{"formula": "amorphous Sb31Se35Te34", "xc": "r²SCAN+rVV10", "remark": "a learned potential made the glass", "harmonic specific heat at 500 K [J/g·K]": 0.227, "harmonic specific heat at 600 K [J/g·K]": 0.228}
{"formula": "amorphous Si50Mg40Li10 oxide", "xc": "r²SCAN+rVV10", "remark": "a learned potential made the glass; this method failed its lab check; its conductivities tend to be low", "κAF(100 K) [W/m·K]": 0.493, "κAF(150 K) [W/m·K]": 0.714, "κAF(200 K) [W/m·K]": 0.867, "κAF(250 K) [W/m·K]": 0.973, "κAF(400 K) [W/m·K]": 1.15, "κAF(500 K) [W/m·K]": 1.21}
{"formula": "As26Sb18Ge14Se42 glass", "xc": "r²SCAN+rVV10", "remark": "a learned potential made the glass", "ρ [g/cm3]": 4.905, "Young's modulus of elasticity [GPa]": 23.619, "mean coordination number (MCN)": 2.740, "mean bond length ⟨d⟩ [Å]": 2.526, "energy of formation ΔEf [eV per atom]": -0.074}
{"formula": "95In2O3–5Ga2O3 glass (mol%)", "xc": "r²SCAN+rVV10", "remark": "a learned potential made the glass; this method failed its lab check; its conductivities tend to be low", "κAF(600 K) [W/m·K]": 0.863}
{"formula": "amorphous Ca50Si50 oxide", "xc": "r²SCAN+rVV10", "remark": "a learned potential made the glass; this method failed its lab check; its conductivities tend to be low", "harmonic Allen-Feldman heat conductivity at 300 K [W/m·K]": 0.827, "thermal diffusivity α at 300 K [mm²/s]": 0.401}
{"formula": "47.1La2O3–26.5SiO2–26.5ZrO2 glass (mol%)", "xc": "r²SCAN with HSE06's shift", "remark": "a learned potential made the glass", "calculated Eg (Tauc) [eV]": 5.324, "refractive index at 633 nm": 1.995}
{"formula": "Si0.5Al0.26Y0.24O1.045N0.47 glass", "xc": "DFT-HSE06", "remark": "a learned potential made the glass", "calculated energy gap including band tails [eV]": 4.350}
{"formula": "Zr16.67Si16.67O66.67 glass", "case": "Nb atom occupying a Zr site", "xc": "DFT-HSE06", "remark": "this method failed its lab check; a learned potential made the glass", "standard deviation of the (+1/0) charge transition level above the VBM across sites [eV]": 0.50, "standard deviation of the (0/-1) charge transition level above the VBM across sites [eV]": 0.34}